Simulation summary

Within r2SCAN+U and HSE06, BaBi3Fe3TiO12 [R3, no. 146] is found to have an elastic stiffness C15 of -1.8 GPa. CdGeP2 chalcopyrite was studied in r²SCAN, where its elastic stiffness C11 equals 113 GPa, its elastic stiffness C12 equals 54.3 GPa, its elastic stiffness C13 equals 58.6 GPa, its elastic stiffness C33 equals 100 GPa, its elastic stiffness C44 equals 52.6 GPa and its elastic stiffness C66 equals 50.2 GPa. Within r²SCAN, Na3VOS3 [Cmc21, no. 36] is found to have an elastic stiffness C44 of 12.3 GPa, an elastic stiffness C55 of 15.0 GPa and an elastic stiffness C66 of 8.8 GPa. Within r2SCAN+rVV10 and r2SCAN, InAlSb2 [R3m, no. 160] is found to have an elastic stiffness C11 of 91.5 GPa, an elastic stiffness C12 of 33.3 GPa, an elastic stiffness C13 of 28.3 GPa, an elastic stiffness C33 of 98.5 GPa, an elastic stiffness C44 of 23.5 GPa and an elastic stiffness C14 of -7.7 GPa. Ag3F4 [I-42d] was studied in r2SCAN and HSE06, where its elastic stiffness C11 equals 102 GPa, its elastic stiffness C12 equals 48.7 GPa, its elastic stiffness C13 equals 42.4 GPa, its elastic stiffness C33 equals 70.4 GPa, its elastic stiffness C44 equals 5.5 GPa and its elastic stiffness C66 equals 21.9 GPa. Within r²SCAN, CaP [P-62m, no. 189] is found to have an elastic stiffness C11 of 106 GPa, an elastic stiffness C12 of 38.1 GPa, an elastic stiffness C13 of 26.9 GPa, an elastic stiffness C33 of 114 GPa and an elastic stiffness C44 of 35.7 GPa. Within r2SCAN+rVV10 and r2SCAN, HgZnSe2 [Cm, no. 8] is found to have an elastic stiffness C11 of 97.3 GPa, an elastic stiffness C12 of 37.6 GPa, an elastic stiffness C13 of 45.9 GPa, an elastic stiffness C22 of 88.7 GPa, an elastic stiffness C23 of 49.8 GPa and an elastic stiffness C33 of 88.5 GPa. FeSc(AsO4)2 [I-4m2, no. 119] was studied in r2SCAN+U and HSE06, where its elastic stiffness C11 equals 262 GPa, its elastic stiffness C12 equals 70.9 GPa, its elastic stiffness C13 equals 129 GPa, its elastic stiffness C33 equals 366 GPa, its elastic stiffness C44 equals 79.3 GPa and its elastic stiffness C66 equals 40.3 GPa.